{"compound": "activated complex for phosphorus diffusion into the silicon-terminated (011) face of IrSi", "system": "cell axes b < a < c, 1.3 P per nm², between the most stable adsorption site and the most stable site within the top 2.15 Å", "method": "rev-vdW-DF2", "remark": "the saddle leads to a state with a displaced host atom", "height of the phosphorus atom over the uppermost atoms of the pristine surface [Å]": -0.46, "r(P–nearest Ir) [Å]": 2.14, "r(P–nearest Si) [Å]": 2.28, "q_Bader(P) [e]": -0.08}